{"formula": "bare Ru(0001) surface", "case": "inhibitor layer of C6H6 (bound by C6H6 → C6H6*), 1.57 nm² supercell", "xc": "RPBE//r2SCAN+rVV10", "remark": "r2SCAN+rVV10 missed its lab check on layers' densities and losses", "saturation coverage, until sites run out or further molecules gain over 1.2 eV less than the first [molecules per nm²]": 2.5}